{"compound": "GeHfO₈Si₂", "space_group": "Cmmm, no. 65", "method": "SCAN+rVV10", "computed band gap [eV]": 3.7}
{"compound": "Al₄As₂InP₃", "space_group": "Imm2, no. 44", "system": "-3.6% (001) biaxial strain, out-of-plane dimension fixed", "method": "BLYP", "computed band gap [eV]": 1.5}
{"compound": "LiH (lithium hydride)", "space_group": "R3m, no. 160", "method": "DFT (PBEsol)", "computed band gap [eV]": 3.0}
{"compound": "Be₃O₄Zn", "space_group": "I4̄2m, no. 121", "method": "hybrid DFT (HSE06)", "computed band gap [eV]": 6.2}